Calculations on the lead silver tin sulfide PbAg2SnS4 (Imma, No. 74) with vdW-DF-C09 (remark: doubtful: it includes the strain energy of another functional's geometry) yield a ΔEf of -0.43 eV/atom.

Calculations on TeAsBr (P3m1, No. 156) with DFT-LDA (remark: doubtful: it includes the strain energy of another functional's geometry) yield a ΔEf of -0.38 eV/atom.

With DFT-LDA, we obtain for Ag4HgGe2S7 (Cc, No. 9) (remark: doubtful: it includes the strain energy of another functional's geometry) a ΔEf of -0.28 eV/atom.

Calculations on LiCo2Si (Fm-3m) with GGA-PBEsol (remark: doubtful) yield a ΔEf of -0.46 eV/atom.

With PBEsol+D3, we obtain for ordered Ba0.25Ca0.75Se (Imma, No. 74) (remark: doubtful: it includes the strain energy of another functional's geometry) a ΔEf of -2.13 eV/atom.

In the lab, NbS2 (phase not stated) shows a formation enthalpy of -356 kJ/mol (298.15 K). With HSE06+D3(BJ), we obtain for NbS2 (P63/mmc) (remark: doubtful: it includes the strain energy of another functional's geometry) a ΔEf of -1.22 eV/atom.

Calculations on Mg2Cd4Se5S (P1, No. 1) with DFT-LDA (remark: doubtful: it includes the strain energy of another functional's geometry) yield a ΔEf of -0.79 eV/atom.

With optB88-vdW, we obtain for RhNi2Cu2Al5 (P4mm) (remark: doubtful: it includes the strain energy of another functional's geometry) a ΔEf of -0.54 eV/atom.